Calculated properties

At the HSE06 level, a W interstitial defect (Wᵢ) in wurtzite gallium mononitride (charge +3, spin 1/2, about Cs symmetry, nucleus: Ga with 3 N at 1.94 to 1.95 Å, 1 W at 2.40 Å and 5 Ga at 2.48 to 2.56 Å, part of the defect, 2.4 Å from the atom with the most spin) (remark: the isotropic part lacks core polarization) shows a ⁶⁹Ga A-tensor eigenvalue of least magnitude of -499 MHz, an intermediate-magnitude principal value of the ⁶⁹Ga hyperfine tensor of -502 MHz and a largest-magnitude principal value of the ⁶⁹Ga hyperfine tensor of -535 MHz.